formula; case; functional; remark; mean length of the stretching bonds [Å]; Cartesian force constant between the bond's two atoms (along the bond) [eV/Å²]
alpha-cristobalite SiO₂ (101) surface carrying 4.9 × 10¹⁴ single silanols/cm²; band of the symmetric C-H stretch of CH3 bonded to Al (2 modes per cell) at the reacting site after the step Hf-O-H* + AlMe3 → Hf-O-AlMe2* + CH4 (earlier: HfCl4 binds at O-H and loses Cl as HCl, then H2O replaces the grafted group's Cl with OH, releasing HCl (three times)), cell area 1.6 nm²; r²SCAN+rVV10; the product may have lower forms; 1.097; 29.5